DFT results

At the r2SCAN shifted to the HSE06 gap level, Li2Sr6Cr2ON8 (P-1, #2) shows a lowest photon energy with direct absorption coefficient α_dir ≥ 1 μm⁻¹ of 2.81 eV, a calculated absorption onset energy minus bandgap of 0.04 eV, a lowest photon energy with direct absorption coefficient α_dir ≥ 10 μm⁻¹ of 3.10 eV, a coefficient of direct absorption for 589 nm light of 0.00 per μm and a theoretical maximum power conversion efficiency of a 0.5 μm thick solar cell from direct absorption of 6.8 %.
At the r2SCAN+U shifted to the HSE06 gap level, Ba5SrLa2Fe4O15 (Cc, #9) shows a lowest photon energy with direct absorption coefficient α_dir ≥ 1 μm⁻¹ of 4.07 eV, a calculated absorption onset energy minus bandgap of 0.18 eV, a lowest photon energy with direct absorption coefficient α_dir ≥ 10 μm⁻¹ of 4.88 eV, a coefficient of direct absorption for 589 nm light of 0.00 per μm and a theoretical maximum power conversion efficiency of a 0.5 μm thick solar cell from direct absorption of 0.0 %.
At the r2SCAN shifted to the HSE06 gap level, Sc2(TeO3)3 (P21/c) shows a lowest photon energy with direct absorption coefficient α_dir ≥ 1 μm⁻¹ of 4.76 eV, a calculated absorption onset energy minus bandgap of 0.06 eV, a lowest photon energy with direct absorption coefficient α_dir ≥ 10 μm⁻¹ of 5.18 eV, a coefficient of direct absorption for 589 nm light of 0.00 per μm and a theoretical maximum power conversion efficiency of a 0.5 μm thick solar cell from direct absorption of 0.0 %.
According to r2SCAN+U+rVV10 shifted to the HSE06 gap, KMgCrBr6 (P-31c, #163) has a lowest photon energy with direct absorption coefficient α_dir ≥ 1 μm⁻¹ of 3.31 eV, a calculated absorption onset energy minus bandgap of 0.03 eV, a lowest photon energy with direct absorption coefficient α_dir ≥ 10 μm⁻¹ of 3.43 eV, a coefficient of direct absorption for 589 nm light of 0.00 per μm and a theoretical maximum power conversion efficiency of a 0.5 μm thick solar cell from direct absorption of 2.2 %.
According to r2SCAN+U shifted to the HSE06 gap, Rb2CuCoF6 (Cmmm, #65) has a lowest photon energy with direct absorption coefficient α_dir ≥ 1 μm⁻¹ of 3.15 eV, a calculated absorption onset energy minus bandgap of 0.01 eV, a lowest photon energy with direct absorption coefficient α_dir ≥ 10 μm⁻¹ of 4.40 eV, a coefficient of direct absorption for 589 nm light of 0.00 per μm and a theoretical maximum power conversion efficiency of a 0.5 μm thick solar cell from direct absorption of 2.9 %.
At the r2SCAN shifted to the HSE06 gap level, ZnGeO3 (Pnma, #62) shows a lowest photon energy with direct absorption coefficient α_dir ≥ 1 μm⁻¹ of 4.59 eV, a calculated absorption onset energy minus bandgap of 0.62 eV, a lowest photon energy with direct absorption coefficient α_dir ≥ 10 μm⁻¹ of 5.16 eV, a coefficient of direct absorption for 589 nm light of 0.00 per μm and a theoretical maximum power conversion efficiency of a 0.5 μm thick solar cell from direct absorption of 0.0 %.
According to r2SCAN+rVV10 shifted to the HSE06 gap, C3H14FInN2O6P2 (P-1) has a lowest photon energy with direct absorption coefficient α_dir ≥ 1 μm⁻¹ of 7.01 eV, a calculated absorption onset energy minus bandgap of 0.12 eV, a lowest photon energy with direct absorption coefficient α_dir ≥ 10 μm⁻¹ of 7.60 eV, a coefficient of direct absorption for 589 nm light of 0.00 per μm and a theoretical maximum power conversion efficiency of a 0.5 μm thick solar cell from direct absorption of 0.0 %.
According to r2SCAN shifted to the HSE06 gap, MgGaF5 (Immm, #71) has a lowest photon energy with direct absorption coefficient α_dir ≥ 1 μm⁻¹ of 8.55 eV, a calculated absorption onset energy minus bandgap of 0.48 eV, a lowest photon energy with direct absorption coefficient α_dir ≥ 10 μm⁻¹ of 9.16 eV, a coefficient of direct absorption for 589 nm light of 0.00 per μm and a theoretical maximum power conversion efficiency of a 0.5 μm thick solar cell from direct absorption of 0.0 %.